With r²SCAN with semicore states, we obtain for the 108 O atoms in glassy In$_{2}$O$_{3}$ (non-defective cell, melt-quench realization 4) (remark: such values missed their lab check; a learned potential made the glass) an average magnitude of the ¹⁷O quadrupole coupling constant C_Q over all O atoms of 2.92 MHz, a mean absolute ¹⁷O quadrupolar coupling constant C_Q over the 32 sites coordinated by 3 metal atoms of 4.48 MHz and a mean absolute ¹⁷O quadrupolar coupling constant C_Q over the 75 sites coordinated by 4 metal atoms of 2.27 MHz.

With hybrid DFT (HSE06), we obtain for C$_{i}$ in diamond cubic Si (No. 227) (charge -1, spin 1/2, about Cs symmetry, nucleus: C with 3 Si at 1.76 to 1.81 Å, part of the defect, 1.76 Å from the atom with the most spin) a Voronoi spin population of the atom of 0.014 electrons, a N$_{s}$↑ − N$_{s}$↓ in the atom's PAW sphere of 0.001 electrons and a site-projected net spin of p character (PAW sphere) of 0.005 electrons.